## Ta4N3 [I4/mmm], Re interstitial, defect rock salt, vacancies ordered
PBEsol on r²SCAN geometries results
remark: not checked against measurements
solution energy (against bulk Re): 8.18 eV

## the reaction Al(CH3CH(CH2)CH3)3F* + RuF4* → Al(CH3CH(CH2)CH3)2F* + Ru(CH3CH(CH2)CH3)F4* on Al/Ru-terminated RuAl(110)
harmonic transition-state theory on rev-vdW-DF2 results
remark: this method missed its lab check on barriers; the barrier may be too low, as DFT didn't follow the whole path
log10 of the forward rate constant in s⁻¹ (200 °C, per site at unit coverages): 2.6
log10 of the forward rate constant in s⁻¹ (300 °C, per site at unit coverages): 4.5
log10 of the forward rate constant in s⁻¹ (400 °C, per site at unit coverages): 5.9
log10 of the backward rate constant in s⁻¹ (300 °C, per site at unit coverages): -1.7

## rutile SnO2, substitutional Zn impurity at the Sn site, net spin moment: 1 μB for charge -1, 0 μB for charge -2
r²SCAN results
remark: this method missed its lab check
transition level above valence band (-1/-2): 0.65 eV
transition level below conduction band (-1/-2): 1.12 eV

## ordered In0.5Ga0.5As, arsenic recoil atom, CuAu-ordered zinc blende, struck atom bonded to 2 Ga and 2 In, 144-atom supercell at 0 K, kick along [-1 0.89 0.53], 12° off the nearest bond, aimed 0.5 Å wide of the Ga atom 2.4 Å ahead, single trajectory following a 10.9 eV recoil
r²SCAN molecular dynamics results
closest Ga-In approach in the cell: 2.56 Å
closest In-In approach in the cell: 3.44 Å